* aluminum phosphite in P63/m, no. 176: r²SCAN formation energy -2.23 eV/atom
* NaZn(OH)3 in P42bc: r²SCAN formation energy -1.37 eV/atom
* Al1 Ir2 Li5 Si2 in R3m, no. 160: r²SCAN formation energy -0.50 eV/atom
* Be2 P2 Zr1 in P-3m1, no. 164: r²SCAN formation energy -0.69 eV/atom
* CsAlGeTe3 in Cmcm: r2SCAN+rVV10 formation energy -0.65 eV/atom
* La1 P2 Rh2 in P4/nmm, no. 129: r²SCAN formation energy -1.23 eV/atom
* Bi4 Hg3 Li2 Pb1 in P4mm, no. 99: r2SCAN+rVV10 formation energy -0.12 eV/atom
* Cl6 Pd1 Zr1 in P-1, no. 2: HSE06+D3 formation energy -1.45 eV/atom
* Pb1 S3 Zr1 in Pnma, no. 62: r²SCAN formation energy -1.32 eV/atom
* Br6 Ra2 Sr1 in P-6, no. 174: r2SCAN+rVV10 formation energy -2.46 eV/atom
* In1 O3 Ta1 in R-3, no. 148: r2SCAN+rVV10 formation energy -2.44 eV/atom
* Co1 Nb1 Si1 in Pnma, no. 62: r²SCAN formation energy -0.69 eV/atom